## intermediate in the aqueous cleavage of the Si-Si bond of Si(OH)3-SiH3 (a cluster model of silicon) by HF2⁻, no further explicit waters, etchant at 1 mol/L, associative path; at this point: adduct
ωB97M-V/SMD//B3LYP-D4 results
Wiberg bond index of the Si–Si bond to the leaving group: 0.86
IAO net charge q(Si) of the central atom: 1.58 e
net atomic charge of the leaving Si from IAO population analysis: 0.24 e
WBI(Si–F, new bond): 0.44

## third transition state in the aqueous cleavage of the Si-Si bond of SiHF2-SiH3 (a cluster model of silicon) by F⁻, 3 further explicit waters, etchant at 1 mol/L, associative path; at this point: Si-Si breaks
ωB97M-V/SMD//B3LYP-D4 results
Wiberg bond index of the Si–Si bond to the leaving group: 0.20
IAO net charge q(Si) of the central atom: 1.72 e
net atomic charge of the leaving Si from IAO population analysis: -0.26 e